[r²SCAN+rVV10] MgCdSeS [R3m, No. 160]: avg. Bader vol. (Mg) = 6.7 Å³, avg. Bader vol. (Cd) = 21.1 Å³, avg. Bader vol. (Se) = 35.3 Å³, avg. Bader vol. (S) = 38.5 Å³
[r²SCAN] Y2Pd21Si6 [Fm-3m]: avg. Bader vol. (Y) = 14.6 Å³, avg. Bader vol. (Pd) = 17.3 Å³, avg. Bader vol. (Si) = 9.3 Å³
[r²SCAN+rVV10] C9H27Ge4 [R-3, No. 148]: avg. Bader vol. (Ge) = 17.3 Å³, avg. Bader vol. (C) = 13.1 Å³, avg. Bader vol. (H) = 7.4 Å³
[r²SCAN] Ag2ZnAl [P2/m]: avg. Bader vol. (Ag) = 18.3 Å³, avg. Bader vol. (Zn) = 14.8 Å³, avg. Bader vol. (Al) = 12.6 Å³
[r²SCAN] Ti5Al2Sb [I4/mcm, No. 140]: avg. Bader vol. (Ti) = 13.7 Å³, avg. Bader vol. (Al) = 20.9 Å³, avg. Bader vol. (Sb) = 29.0 Å³
[r²SCAN] CuInHfTe2S [Cmcm, No. 63]: avg. Bader vol. (Cu) = 13.6 Å³, avg. Bader vol. (In) = 26.7 Å³, avg. Bader vol. (Hf) = 14.1 Å³, avg. Bader vol. (Te) = 35.9 Å³, avg. Bader vol. (S) = 23.6 Å³
[r²SCAN] NiFeS4 [P21/c]: avg. Bader vol. (Ni) = 10.0 Å³, avg. Bader vol. (Fe) = 9.4 Å³, avg. Bader vol. (S) = 16.4 Å³
[r²SCAN+rVV10] CoTeSe [P3m1]: avg. Bader vol. (Co) = 11.1 Å³, avg. Bader vol. (Te) = 26.3 Å³, avg. Bader vol. (Se) = 22.8 Å³
[r²SCAN] Rh3Zn3Sb [R-3m, No. 166]: avg. Bader vol. (Rh) = 17.6 Å³, avg. Bader vol. (Zn) = 12.6 Å³, avg. Bader vol. (Sb) = 19.3 Å³
[r²SCAN] MgPt5As [P4/mmm, No. 123]: avg. Bader vol. (Mg) = 5.0 Å³, avg. Bader vol. (Pt) = 18.7 Å³, avg. Bader vol. (As) = 12.7 Å³
[r²SCAN] Mg3Hg [P6_3/mmc, No. 194]: avg. Bader vol. (Mg) = 8.7 Å³, avg. Bader vol. (Hg) = 60.5 Å³
[r²SCAN] Zn4O(PO4)2 [P2_1, No. 4]: avg. Bader vol. (Zn) = 9.9 Å³, avg. Bader vol. (P) = 2.7 Å³, avg. Bader vol. (O) = 13.4 Å³
[r²SCAN] Pd2Pt4Sb [P1, No. 1]: avg. Bader vol. (Pd) = 14.7 Å³, avg. Bader vol. (Pt) = 16.7 Å³, avg. Bader vol. (Sb) = 15.1 Å³
[r²SCAN] Mg5HfAu6 [Immm, No. 71]: avg. Bader vol. (Mg) = 5.8 Å³, avg. Bader vol. (Hf) = 13.2 Å³, avg. Bader vol. (Au) = 28.9 Å³
[r²SCAN] Ca2YGaO [P4/mmm]: avg. Bader vol. (Ca) = 14.2 Å³, avg. Bader vol. (Y) = 18.6 Å³, avg. Bader vol. (Ga) = 44.1 Å³, avg. Bader vol. (O) = 14.3 Å³
[r²SCAN] Cr4ZnGeC2 [P-6m2, No. 187]: avg. Bader vol. (Cr) = 9.8 Å³, avg. Bader vol. (Zn) = 17.8 Å³, avg. Bader vol. (Ge) = 18.4 Å³, avg. Bader vol. (C) = 10.3 Å³
[r²SCAN+U] SrZnMn(PO4)2 [P-1, No. 2]: avg. Bader vol. (Sr) = 17.2 Å³, avg. Bader vol. (Zn) = 10.0 Å³, avg. Bader vol. (Mn) = 10.0 Å³, avg. Bader vol. (P) = 2.8 Å³, avg. Bader vol. (O) = 14.5 Å³
[r²SCAN+rVV10] C16H14N4O4 [P-1, No. 2]: avg. Bader vol. (C) = 8.8 Å³, avg. Bader vol. (H) = 6.0 Å³, avg. Bader vol. (O) = 15.6 Å³, avg. Bader vol. (N) = 12.9 Å³
[r²SCAN] AgNb13O33 [C2]: avg. Bader vol. (Ag) = 23.2 Å³, avg. Bader vol. (Nb) = 9.4 Å³, avg. Bader vol. (O) = 15.2 Å³
[r²SCAN] Sr2NiRh3Sb4 [P-4m2, No. 115]: avg. Bader vol. (Sr) = 18.7 Å³, avg. Bader vol. (Ni) = 16.6 Å³, avg. Bader vol. (Rh) = 22.3 Å³, avg. Bader vol. (Sb) = 24.6 Å³
[r²SCAN] copper nickel tin sulfide [C2, No. 5]: avg. Bader vol. (Cu) = 13.4 Å³, avg. Bader vol. (Ni) = 13.0 Å³, avg. Bader vol. (Sn) = 18.7 Å³, avg. Bader vol. (S) = 23.5 Å³
[r²SCAN] Ca3Ga2Al3 [P6_3/mmc, No. 194]: avg. Bader vol. (Ca) = 15.5 Å³, avg. Bader vol. (Ga) = 35.7 Å³, avg. Bader vol. (Al) = 21.0 Å³
[r²SCAN] Ti2InSb3 [P-4m2, No. 115]: avg. Bader vol. (Ti) = 12.3 Å³, avg. Bader vol. (In) = 20.8 Å³, avg. Bader vol. (Sb) = 28.7 Å³
[r²SCAN] Gd2Si2O7 [P21/c]: avg. Bader vol. (Gd) = 14.2 Å³, avg. Bader vol. (Si) = 2.7 Å³, avg. Bader vol. (O) = 13.8 Å³
[r²SCAN] Na2UTe2O10 [C2/m]: avg. Bader vol. (Na) = 9.0 Å³, avg. Bader vol. (U) = 14.1 Å³, avg. Bader vol. (Te) = 9.1 Å³, avg. Bader vol. (O) = 15.9 Å³
[r²SCAN] MgRuSi [Fmmm, No. 69]: avg. Bader vol. (Mg) = 6.9 Å³, avg. Bader vol. (Ru) = 25.9 Å³, avg. Bader vol. (Si) = 17.4 Å³
[r²SCAN] LaAg6F12 [R-3, No. 148]: avg. Bader vol. (Ag) = 17.7 Å³, avg. Bader vol. (La) = 19.1 Å³, avg. Bader vol. (F) = 14.6 Å³
[r²SCAN] Ca6CoN5 [P6_3/mcm, No. 193]: avg. Bader vol. (Ca) = 13.7 Å³, avg. Bader vol. (Co) = 17.4 Å³, avg. Bader vol. (N) = 20.8 Å³
[r²SCAN+rVV10] MgSb2F8 [C2/m, No. 12]: avg. Bader vol. (Mg) = 4.7 Å³, avg. Bader vol. (Sb) = 16.7 Å³, avg. Bader vol. (F) = 15.2 Å³
[r²SCAN] Sr6IrAu2 [Pnnm, No. 58]: avg. Bader vol. (Sr) = 31.8 Å³, avg. Bader vol. (Ir) = 55.7 Å³, avg. Bader vol. (Au) = 57.8 Å³
[r²SCAN+U] V4OF11 [P1]: avg. Bader vol. (V) = 7.5 Å³, avg. Bader vol. (O) = 14.9 Å³, avg. Bader vol. (F) = 14.0 Å³
[r²SCAN] Ca2Cu [C2/m, No. 12]: avg. Bader vol. (Ca) = 23.7 Å³, avg. Bader vol. (Cu) = 41.1 Å³